Formula & Space group & Case & Theory & Result \\
\hline
PtPdCu2 & Fm-3m & - & MGGAC & density of states within about 0.2 eV of the Fermi level 1.049 states/eV per atom; mean Fermi velocity 2.074 10⁵ m/s \\
La2AgCu & Pmn21 & (100) surface, 7.0 Å film & BEEF-vdW & density of states within about 0.2 eV of the Fermi level 1.188 states/eV per atom \\
MnGaGe(001) slab & #139 & 11.5 Å film & HSE06 & density of states within about 0.2 eV of the Fermi level 0.264 states/eV per atom; spin polarisation near the Fermi level -1.07 %; largest spin moment on one atom 3.653 μB \\
GdGa$_{2}$(11$\bar{2}$0) slab & #191 & 8.4 Å film & PBEsol+SOC & density of states within about 0.2 eV of the Fermi level 0.948 states/eV per atom; largest spin moment on one atom 6.804 μB; largest orbital moment on one atom, in size 0.127 μB \\
BaNiSn2 & R-3m & - & r²SCAN+rVV10 & density of states within about 0.2 eV of the Fermi level 0.410 states/eV per atom; mean Fermi velocity 6.029 10⁵ m/s \\
ScGe & - & thin (001)-oriented layer, about 10 Å thick, with Y for the outermost Sc & r²SCAN & density of states within about 0.2 eV of the Fermi level 0.709 states/eV per atom \\
Ag$_{2}$Cu$_{5}$(100) slab & #139 & 4.1 Å film & GGA-PBEsol & density of states within about 0.2 eV of the Fermi level 0.296 states/eV per atom \\
1T-PdSe$_{2}$(11$\bar{2}$0) slab & #164 & 9.4 Å film & LDA & density of states within about 0.2 eV of the Fermi level 0.254 states/eV per atom \\
Co$_{4}$NiCu(11$\bar{2}$0) slab & #156 & 3.7 Å film & vdW-DF & density of states within about 0.2 eV of the Fermi level 1.265 states/eV per atom; spin polarisation near the Fermi level -72.93 %; largest spin moment on one atom 1.932 μB \\
Nb$_{8}$Ir(100) slab & #139 & 4.8 Å film & vdW-DF2 & density of states within about 0.2 eV of the Fermi level 1.066 states/eV per atom \\
IrAl$_{6}$Si$_{2}$(10$\bar{1}$0) slab & #189 & 11.5 Å film & r²SCAN & density of states within about 0.2 eV of the Fermi level 0.228 states/eV per atom \\
Hf2NbTe6 & C2/m & sheet, 2 layers & LDA & density of states within about 0.2 eV of the Fermi level 0.519 states/eV per atom \\
TiNb(110) slab & #123 & 9.7 Å film & HSE06 & density of states within about 0.2 eV of the Fermi level 1.151 states/eV per atom \\
Li$_{2}$ZnSi(0001) slab & #194 & 12.2 Å film & r²SCAN & density of states within about 0.2 eV of the Fermi level 0.084 states/eV per atom \\
CaZnIn$_{4}$ & - & thin (110)-oriented layer, about 13 Å thick (on the ordered crystal's own axes), with Li for the outermost Ca & GGA-PBEsol & density of states within about 0.2 eV of the Fermi level 0.384 states/eV per atom \\
C54 TiGe$_{2}$(010) slab & #70 & 6.4 Å film & GGA-PBEsol & density of states within about 0.2 eV of the Fermi level 0.510 states/eV per atom \\